Computed values

In the lab, unstrained FePt3 (Pm-3m) shows an ordered moment of 3.3 μB (for Fe). We ran TPSS on L12 FePt₃ (-1.5% [110] uniaxial strain) (remark: not the ground state) and found that its D(E) averaged from about 0.2 eV below to about 0.2 eV above E_F is 1.022 states/eV per atom, its mean Fermi velocity ⟨v_F⟩ is 3.388 10⁵ m/s, its spin polarization near the Fermi level is -35.74 % and its maximum spin magnetic moment on a single atom is 3.259 μB.
We ran LDA on ZrWS2Te2 in P3m1 and found that its D(E) averaged from about 0.2 eV below to about 0.2 eV above E_F is 0.414 states/eV per atom.
When Co2 Nb1 Ti1 in Fm3̄m, cubic is calculated with LAK, the D(E) averaged from about 0.2 eV below to about 0.2 eV above E_F is 0.789 states/eV per atom, the mean Fermi velocity ⟨v_F⟩ is 2.350 10⁵ m/s, the spin polarization near the Fermi level is 81.34 % and the maximum spin magnetic moment on a single atom is 1.745 μB.
We ran r2SCAN on Hf1 N3 Ti2 in Immm, orthorhombic and found that its D(E) averaged from about 0.2 eV below to about 0.2 eV above E_F is 0.406 states/eV per atom, its isotropically averaged Drude plasma energy is 6.984 eV and its bulk resistivity × MFP, directional mean is 7.276 10⁻¹⁶ Ω m².
When Hf1 Si1 Ti1 in Ima2, orthorhombic is calculated with LDA, the D(E) averaged from about 0.2 eV below to about 0.2 eV above E_F is 0.486 states/eV per atom and the relative total energy (P6̄2m phase taken as zero) is 77.17 meV/atom.
We ran HISS on Ca1 Ge2 Pt1 Si1 in I4mm, tetragonal ((110) biaxial strain, ε_∥ = +2.4%, ε_⊥ = 0) and found that its D(E) averaged from about 0.2 eV below to about 0.2 eV above E_F is 0.248 states/eV per atom, its strain energy is 15.21 meV/atom and its half-trace of the in-plane stress tensor (compression negative) is 5.124 GPa.
When InGaPSb in Pmn21 is calculated with LDA, the D(E) averaged from about 0.2 eV below to about 0.2 eV above E_F is 0.043 states/eV per atom.
We ran r2SCAN on La2 Sc1 in I4/mmm, tetragonal and found that its D(E) averaged from about 0.2 eV below to about 0.2 eV above E_F is 1.630 states/eV per atom, its isotropically averaged Drude plasma energy is 3.649 eV, its intraband plasma energy for polarisation parallel to the basal plane is 3.846 eV, its c-axis Drude plasma frequency is 3.217 eV, its bulk resistivity × MFP, directional mean is 13.35 10⁻¹⁶ Ω m² and its (ρλ)_ab is 11.88 10⁻¹⁶ Ω m².
When Ga2 La1 Ni2 Sc1 in P3̄m1, trigonal is calculated with HSE06, the D(E) averaged from about 0.2 eV below to about 0.2 eV above E_F is 0.577 states/eV per atom.
When ScZrRuFe in F-43m (-1.5% biaxial strain in the (001) plane) is calculated with MN12-L, the D(E) averaged from about 0.2 eV below to about 0.2 eV above E_F is 0.415 states/eV per atom and the mean Fermi velocity ⟨v_F⟩ is 6.531 10⁵ m/s.
When Mo1 Ta2 V1 in P4/mmm, tetragonal is calculated with r2SCAN, the D(E) averaged from about 0.2 eV below to about 0.2 eV above E_F is 1.198 states/eV per atom, the mean Fermi velocity ⟨v_F⟩ is 4.677 10⁵ m/s, the isotropically averaged Drude plasma energy is 7.407 eV, the intraband plasma energy for polarisation parallel to the basal plane is 7.411 eV, the c-axis Drude plasma frequency is 7.398 eV and the bulk resistivity × MFP, directional mean is 5.192 10⁻¹⁶ Ω m².
We ran r2SCAN+rVV10 on LaZrNi4Ga2 in P-6m2 and found that its D(E) averaged from about 0.2 eV below to about 0.2 eV above E_F is 0.702 states/eV per atom.